Crystal & Space group & Case & Functional & Remark & Result \\
\hline
o-Hf0.5Zr0.5O2(100)/a-SiO2 heterostructure & - & Zr atom (bonded to 1 H at 2.05 Å and 6 O at 2.05 to 2.42 Å; bonded to the added H; 1.4 Å into the orthorhombic Hf0.5Zr0.5O2 from the interface) at an O vacancy with added H (charge +1; 0.4 Å into the orthorhombic Hf0.5Zr0.5O2 from the interface) in a stack & r²SCAN ΔSCF on HSE06 geometries & atoms' shifts narrowly missed their lab check; one small model of the interface; the alloy is an ordered stand-in; includes a wider rearrangement of the stack & Zr 3d core-level binding energy shift, referenced to the mean line inside orthorhombic Hf0.5Zr0.5O2 without the defect 0.59 eV \\
baddeleyite-type hafnia & - & Zr_Hf–Ti_Hf, charge 0, atom: Zr with 7 O at 2.05 to 2.26 Å, part of the defect & PBEsol ΔSCF on r²SCAN geometries & such values missed their lab check, which had only other elements & Zr 3d XPS chemical shift vs. Zr on the Hf site (q = 0) 0.05 eV \\
monoclinic ZrO2 & P21/c & Mg on Zr's site next to a vacancy of O, charge -2, on the O site with 4 Zr at 2.15 to 2.27 Å, atom: Zr with 6 O at 2.09 to 2.22 Å, 2.1 Å from the defect & PBEsol ΔSCF on r²SCAN geometries & such values missed their lab check, which had only other elements & Zr 3d core-level shift relative to the perfect crystal -1.27 eV \\